Simulation summary

According to MACE-MPA-0 (machine-learned potential), a neutral V(S) center in trigonal SnPtSSe3 (P3m1) (24-atom cell, from the pure elements) (remark: doubtful: it includes the strain energy of another functional's geometry) has a defect formation energy of 1.11 eV.
At the GGA-PBEsol level, a neutral V(In) center in orthorhombic InAlAsP (Pmm2) (32-atom cell, from the pure elements) shows a defect formation energy of 3.72 eV.
At the GGA-PBE level, a neutral V(Co) center (next to 6 Co, 3 Ge and 4 Si) in monoclinic ordered CoGe0.5Si0.5 (P2_1) (32-atom cell, from the pure elements) (remark: doubtful: it includes the strain energy of another functional's geometry) shows a defect formation energy of 0.96 eV.
According to DFT-LDA, a neutral V(Si) center (site 12 of 13) in monoclinic SnSi13 (Cm) (42-atom cell, Sn-rich) (remark: doubtful: it includes the strain energy of another functional's geometry) has a defect formation energy of 3.82 eV.